When PaPdPN [P4/nmm] is calculated with r2SCAN meta-GGA, the magnetic moment is 0.00 μB per atom.
We ran r2SCAN+rVV10 on Tl2CaThSe4 [P2/m, no. 10] and found that its distance to the next valence band is 0.74 eV.
We ran r2SCAN+U on Cs2LiFe3F12 [R-3m, no. 166] and found that its formation energy is -2.84 eV per atom.
When CaMg2P2 [P-3m1, no. 164] is calculated with r2SCAN meta-GGA, the shear modulus is 45.9 GPa, the Young's modulus is 110 GPa, the Poisson ratio is 0.20, the density is 2.32 g/cm³, the hydrostatic bulk modulus is 61.0 GPa and the universal anisotropy index is 0.05.